Calculations on a neutral La vacancy in Cs11La13N2Se3S20 (space group Pm) (μ_La at the La-rich limit) with r²SCAN yield a formation energy E_f of 3.76 eV.
Calculations on Hf15MoC16 (space group R-3m) with r²SCAN yield an enthalpy of formation of -1.01 eV/atom.
Calculations on Sr2YN2 (space group R-3m) with r2SCAN+rVV10 yield an area-averaged γ of the equilibrium crystal shape (ECS) of 0.66 J m⁻², an equilibrium crystal shape (ECS) flatness of 1.32, an elongation of the Wulff polyhedron of 1 and a formation energy ΔEf for a 5 nm crystallite of -1.062 eV/atom.
With r²SCAN, we obtain for Ba2LaIn4B4N4 (space group P-6m2) a mean atomic volume of 21.1 Å3/atom.
Calculations on Dy3NpO8 (space group I4/mmm) with r2SCAN, harmonic yield a r2SCAN frequency of the lowest optical mode at Γ (negative values denote imaginary frequencies) of 81 cm-1, a highest Γ-point phonon frequency without LO-TO splitting (r2SCAN) of 656 cm-1, a lowest phonon frequency at cell-doubling wave vectors from r2SCAN (negative values denote imaginary modes) of 74 cm-1, a r2SCAN imaginary soft-mode frequency (most negative value, 0 if none) of 0 cm-1, a maximum phonon frequency (r2SCAN) of 656 cm-1 and a mean vibrational frequency from the r²SCAN functional of 326 cm-1.
Calculations on the (10-12) surface of CaMg2Se3 (space group P-3m1) with r2SCAN+rVV10 yield an IP of 5.27 eV.
Calculations on Sb2O3(SO4)2 (space group R32) with HSE06 yield a calculated band gap of 4.16 eV.
With r2SCAN+rVV10, we obtain for InAlTe2 (space group I4/mcm) a ρ of 5.44 g/cm3, an energy relative to the most stable decomposition products of -10 meV atom⁻¹ and an E_coh of 3.30 eV/atom.